First-principles data

When a calcium dopant on a zirconium site complexed with a vacant oxygen site in monoclinic ZrO2 (charge +1, spin 1/2, on the O site with 3 Zr at a mean 2.09 Å, about C1 symmetry, nucleus: Zr with 7 O at 2.03 to 2.27 Å, 2.15 Å from the atom with the most spin) is calculated with HSE06 (remark: this charge is never the stable one), the CQ(⁹¹Zr) is -14.1 MHz, the nuclear quadrupole coupling asymmetry η is 0.28, the net spin within the atom's Voronoi cell is -0.012 electrons, the l = 0 projected spin population in the atom's PAW sphere is -0.003 electrons, the net p-electron spin within the atom's projector augmented-wave sphere is -0.001 electrons and the Nd↑ − Nd↓ in the atom's PAW sphere is -0.010 electrons.

We ran rev-vdW-DF2 on the band of the rock of CH3 bonded to N (the 2nd highest in wavenumber of 3 such; one mode per cell) at the reacting site before the step NMe2* → NMe* + CH3* (earlier: NMe2 is adsorbed alone) on bare Ru(0001) (1.0 nm² cell) (remark: not checked against measurements) and found that its IIR per cell (E ⊥ surface) is 0.0 km/mol.

When an iron dopant on a zinc site in magnesium zinc selenide (MgZn7Se8) in F-43m (an ordered alloy, on the 24g site with 4 Se neighbours at a mean 2.46 Å) is calculated with DD-RSH-CAM (remark: this method missed its lab check on levels), the FWHM at room temperature of the luminescence from electron capture by a centre of charge +1 is 0.31 eV.

When the reaction In-O + NH3 → In-NH2 + H-O of one molecule with one In-O bond in InGaZnO4 with an amorphous structure (at one 2.19 Å bond picked as typical, with the attacked In bonded to 6 O, and the leaving O to 4 In at angles of 108°, 112° and 139° to the bond, at the transition state) is calculated with r²SCAN+rVV10 (remark: a learned potential made the glass; the attacked bond doesn't fully break), the Bader atomic charge Q of the attacked indium centre is 1.96 e, the net Bader charge on the departing O is -1.30 e, the QTAIM charge of the molecule's N atom is -1.40 e and the transferred-H Bader charge is 0.57 e.

We ran LAK on r²SCAN geometries on an O atom (bonded to 2 In and 1 Ga; 1.98 Å from the defect) at interstitial H (charge +1; as a hydroxyl; nearest metals In at 2.5 Å, In at 2.7 Å, Ga at 2.7 Å, In at 2.7 Å and In at 2.9 Å) in amorphous In-Ga-O with In:Ga = 2:1 (remark: such values missed their lab check; a learned potential made the glass) and found that its ¹⁷O NMR quadrupolar coupling parameter C_Q is 3.50 MHz.

When a platinum dopant on a bismuth site in paraguanajuatite (Bi2Se3) is calculated with r²SCAN+rVV10, the nearest-neighbour distance dNN of Pt (neighbour: Se), charge +1 is 2.54 Å, the off-centre displacement of the Pt atom at charge +1 is 0.33 Å, the nearest-neighbour distance dNN of Pt (neighbour: Se), charge -1 is 2.48 Å and the off-centre displacement of the Pt atom at charge -1 is 0.33 Å.

When an F atom (bonded to Mo, and to Hf of the surface; one of 3 alike) of intact adsorbed MoF6 on amorphous HfO2 bearing 6.7 fluorine atoms per square nanometer (coverage 0.84 per nm²) is calculated with r²SCAN on r²SCAN+rVV10 geometries (remark: one small patch, and a learned potential made the glass; the surface is metastable, as it has a lower form; a bond of the surface opens), the Bader atomic charge q(F) in the electronic ground state is -0.69 e, the net Bader charge of the core-ionized fluorine atom, core-hole charge included is -0.01 e, the Bader electron gain ΔN of the adsorbate in response to core ionization (overestimates the transferred charge) is 0.21 and the spread of the F 1s initial-state shifts across like atoms (highest minus lowest) is 0.36 eV.

We ran LDA on wurtzite Al0.75Sc0.25N co-doped with Ca (4.17% of cation sites) and Si (4.17% of cation sites) (stress-free, one quasi-random Al32Sc12Si2Ca2N48 cell, uniform polarization reversal through the layered hexagonal structure) (remark: not checked against measurements) and found that its energy barrier to polarisation reversal, ΔEb is 96.6 meV per formula unit, its reaction energy of polarization switching, E_final − E_initial, without dopant rearrangement is 15.6 meV per formula unit and its spontaneous polarisation along c, taken as half the switched charge is 114.7 μC cm⁻².